Simulation summary

1. La5Au2Bi3Sb2 [R3m]: r²SCAN+D4 G-modulus 32 GPa, Young's modulus of elasticity 81 GPa
2. CaZrN2 [I41/amd]: DFT-r2SCAN heat of formation -1.7 eV atom⁻¹
3. La24V7BO48 [Pm]: DFT-HSE06 (remark: the magnetic order is undecided) largest atomic magnetic moment 1.44 Bohr magnetons, volume magnetization μ_0M 0.13 T, lowest energy among non-FM spin configurations, referenced to FM 0.0 meV per magnetic atom
4. K2CdO2 [C2/c]: DFT-r2SCAN computed E_g (direct) 1.80 eV
5. TiGeSi [Cmcm], (010) surface: the study of adsorption in BEEF-vdW (on RPBE's structures) σ(E_ads) of CO from the BEEF-vdW ensemble 0.12 eV
6. CsInTe2 [No. 15]: r²SCAN+rVV10 heat of formation -0.9 eV atom⁻¹
7. Li12Ge2S5 [R-3m]: r²SCANh average volume per atom 16 A^3/atom
8. TlPbCdBr5 [No. 14]: r²SCAN+rVV10 G-modulus 8 GPa, Young's modulus of elasticity 20 GPa
9. Mn2Co2GaAl3 [No. 12]: DFT-r2SCAN computed bandgap 0.0 eV
10. CaTi4Mo4Sn3B12 [No. 164]: DFT-PBEsol G-modulus 98 GPa, Young's modulus of elasticity 235 GPa
11. Pb2HfS4 [Pbam]: G0W0 with spin-orbit coupling computed bandgap 1.8 eV
12. Ta2MoBSb [No. 63]: r²SCAN+rVV10 average volume per atom 17 A^3/atom